Computed values

An yttrium–vacancy defect pair (YCa–VF) in fluorite calcium fluoride (charge 0, atom: Y with 7 F at 2.29 to 2.50 Å, part of the defect) was studied in PBEsol ΔSCF on r2SCAN geometries (remark: such values missed their lab check, which had only other elements; less sure, as charge may have moved towards the hole), where its Y 3d BE shift referenced to the yttrium-on-calcium defect with charge +1 equals -2.20 eV. A nitrogen–yttrium defect pair (NO–YZr) in ordered Hf0.5Zr0.5O2 in Pc (polar orthorhombic phase, Hf and Zr in alternate (001) planes, charge 0, on the O site with 2 Hf at 2.04 to 2.13 Å and 1 Zr at 2.17 Å, atom: Y with 7 O at 2.16 to 2.99 Å and 1 N at 2.41 Å, part of the defect) was studied in r2SCAN ΔSCF (remark: such values missed their lab check, which had only other elements), where its Y 3d BE shift referenced to the yttrium-on-hafnium defect with charge -1 equals 0.17 eV, its Y 3d initial-state CLS vs. Y_Hf (q = -1) equals 0.24 eV and its Y 3d XPS shift due to final-state effects (referenced to yttrium substituting for hafnium in the -1 charge state) equals -0.07 eV.